Calculated properties

crystal & symmetry & case & method & remark & result \\
\hline
amorphous multicomponent oxide with In, Ga and Zn cations in a mole ratio of 1:3:6 & - & 84 O atoms, defect-free, quenched sample 5 & DFT-r2SCAN & not checked against measurements; a learned potential made the glass & site-averaged O 1s binding energy shift ΔE$_{B}$ without final-state effects for the 15 atoms with a first coordination shell of 2 Ga and 1 Zn, relative to the overall O average 0.03 eV; site-averaged O 1s binding energy shift ΔE$_{B}$ without final-state effects for the 3 atoms with a first coordination shell of 2 Ga and 2 Zn, relative to the overall O average 0.70 eV; site-averaged O 1s binding energy shift ΔE$_{B}$ without final-state effects for the 7 atoms with a first coordination shell of 1 Ga and 2 Zn, relative to the overall O average -0.31 eV; site-averaged O 1s binding energy shift ΔE$_{B}$ without final-state effects for the 14 atoms with a first coordination shell of 1 Ga and 3 Zn, relative to the overall O average 0.23 eV; site-averaged O 1s binding energy shift ΔE$_{B}$ without final-state effects for the 3 atoms with a first coordination shell of 2 In and 2 Zn, relative to the overall O average -0.33 eV; mean deviation of the initial-state 1s binding energy from the all-oxygen average for the 3 oxygen atoms bonded to 1 In, 2 Ga and 1 Zn 0.07 eV \\
ordered Hf$_{0.5}$Zr$_{0.5}$O$_{2}$ & Pc, monoclinic & manganese-on-hafnium substitution (MnHf), polar orthorhombic phase, Hf and Zr in alternate (001) planes, charge +1, spin 2, about C1 symmetry, nucleus: O with 1 Mn at 1.88 Å, 1 Hf at 2.14 Å and 2 Zr at 2.15 to 2.33 Å, 1.88 Å from the atom with the most spin & DD-PBE0 on HSE06 geometries & a state with opposed spins is lower; the ground state is unsure & Fermi contact hyperfine coupling a$_{iso}$ of ¹⁷O 1.11 MHz; ¹⁷O anisotropic hfi parameter (A∥ − a)/2 2.79 MHz; eQV_zz/h at the ¹⁷O nucleus -3.73 MHz; site spin magnetisation (Voronoi-cell integration) -0.025 electrons \\